With r2SCAN, we obtain for an O atom (bonded to 1 In, 1 Ga and 2 Zn; 2.80 Å from the defect) at an O vacancy (charge 0; the missing O was bonded to 1 In, 2 Ga and 1 Zn; nearest metals Zn at 1.7 Å, Ga at 1.8 Å, Ga at 1.9 Å, In at 2.5 Å and Zn at 3.7 Å) in low-density a-InGaZnO4 model with ρ = 5.24 g·cm⁻³ (remark: not checked against measurements; a learned potential made the glass; with the core hole its sign may differ) an initial-state O 1s binding-energy shift (relative to its element's mean in the defect-free film) of 0.20 eV and an initial-state O 1s binding-energy shift (relative to the same atom without the defect) of -0.11 eV.